Q: What does PET-OMat-S (machine-learned potential) give for InGa₂As₂Bi in P3m1?
A: The bulk modulus is 42 GPa.

Q: What does PBEsol give for HfTiGe₂ in Pmma ((001)-plane biaxial strain: +2%)?
A: The lattice parameter a is 7.730 Å, the b lattice parameter is 3.870 Å, the lattice constant c is 4.582 Å, the calculated density is 9.005 g/cc, the mean NN distance is 2.735 Å and the smallest first-neighbour distance of hafnium is 2.735 Å.

Q: What does PBEsol give for Zr₃Ge₃N₈ in R3 (remark: doubtful)?
A: The orientationally averaged effective hole mass (harmonic average) is 2.506 m₀.

Task: estimate the GFN1-xTB (tight binding) result for InGa₃O₆ in R3.
Answer: V/N 11.1 Å^3/atom